Simulation summary

formula; space group; system; theory; calculated bandgap energy [eV]
Nb2Pt; -; (101) film, about 12 Å thick, with V for the outermost Nb; HSE06; 0.00
Ba-Ca compound BaCa; P4/nmm, tetragonal; (100) face, 9.3 Å film; r²SCAN+SOC; 0.00
VNiSi (vanadium nickel silicide); Pnma, orthorhombic; (010) face, 3.5 Å film; PBEsol+SOC; 0.00
Sc-Zr-Ru-In compound ScZrRuIn; P4mm, tetragonal; (110) face, 6.8 Å film; r2SCAN; 0.00
TlCdSb (thallium cadmium antimonide); -; (010) film, about 10 Å thick, with In for the outermost Tl; HISS+SOC; 0.34
β-Al2TiO5; -; -; HSE06; 4.71
CaRhBi; Pnma; (010) surface, 7.0 Å film; r²SCAN+SOC; 0.00
Mg-Au-In compound Mg3Au2In; Pmc21, orthorhombic; (110) face, 11.9 Å film; TM; 0.00
CdSnS2 (cadmium tin sulfide); P63mc, hexagonal; (11-20) face, 4.0 Å film; HISS; 2.94
Sc-Mn-Rh compound Sc2MnRh3; Cmmm, orthorhombic; (010) face, 6.6 Å film; HSEsol; 0.00
Y-Ir-Zn compound Y5IrZn4; P4/mmm, tetragonal; -; HSE12; 0.00
Pd8AuIn2; C2/m; (001) surface, 18.1 Å film; HSE06; 0.00